{"compound": "α-quartz silica", "space_group": "P3221, trigonal", "system": "N_{O}, charge +1, spin 1, about C1 symmetry, nucleus: O with 2 Si at 1.58 to 1.63 Å, 2.66 Å from the atom with the most spin", "method": "r2SCAN on HSE06 geometries", "remark": "HSE06, which gave the structure, may spread the hole too far", "oxygen-17 quadrupole coupling constant (QCC) [MHz]": -4.71, "local spin population from Voronoi analysis [electrons]": 0.035}
{"compound": "monoclinic hafnium oxide", "space_group": "P21/c, monoclinic", "system": "Cr_{Hf}, charge 0, spin 1, about C1 symmetry, nucleus: O with 1 Cr at 1.81 Å and 2 Hf at 2.21 to 2.23 Å, 1.81 Å from the atom with the most spin", "method": "r2SCAN on HSE06 geometries", "remark": "the sign means little, as η is near 1", "oxygen-17 quadrupole coupling constant (QCC) [MHz]": -3.00}